DFT results

| Formula | Space group | System | Theory | Result |
|---|---|---|---|---|
| WC | P-6m2 | interstitial Cr | r2SCAN | Bader charge of Cr 0.33 e; magnetic moment of Cr 0 μB; relaxation volume 15.4 Å³; shortest Cr-C distance 1.88 Å; shortest Cr-W distance 2.32 Å |
| V2N | P-31m | Cr migration by the vacancy mechanism, on V's site, paired with a vacancy of V | r2SCAN | Bader charge of Cr (at the transition state) 0.46 e; magnetic moment of Cr (at the transition state) 0.87 μB; relaxation volume (at the transition state) -1.4 Å³; shortest Cr-N distance (at the transition state) 1.94 Å; shortest Cr-V distance (at the transition state) 2.25 Å |
| IrSi | Pnma, #62 | iridium-site chromium | r2SCAN | Bader charge of Cr 0.83 e; magnetic moment of Cr 2.79 μB; relaxation volume 0.1 Å³; shortest Cr-Si distance 2.47 Å; shortest Cr-Ir distance 2.76 Å |
| Mo$_{2}$N | I4$_{1}$/amd, #141 | $\mathrm{Cr_{i}}$ migration | r2SCAN | Bader charge of Cr (in the lowest state) 0.36 e; magnetic moment of Cr (in the lowest state) 0 μB; relaxation volume (in the lowest state) 15.4 Å³; shortest Cr-N distance (in the lowest state) 2.06 Å; shortest Cr-Mo distance (in the lowest state) 2.17 Å |
| CoSi$_{2}$ | Fm$\bar{3}$m, #225 | $\mathrm{Cr_{i}}$ migration | r2SCAN | Bader charge of Cr (in the lowest state) 0.66 e; magnetic moment of Cr (in the lowest state) 1.91 μB; relaxation volume (in the lowest state) 6.9 Å³; shortest Cr-Si distance (in the lowest state) 2.44 Å; shortest Cr-Co distance (in the lowest state) 2.61 Å |
| lone Cr adatom on a suspended 1H-MoS$_{2}$ sheet, one layer thick, strained 6% in biaxial tension, with two nearest S vacancies on opposite surfaces | - | where it lands | r2SCAN+rVV10 | Bader charge of Cr 0.49 e; Hirshfeld moment of Cr 3.60 μB; net spin moment 2 μB; shortest Cr-Mo distance 2.61 Å |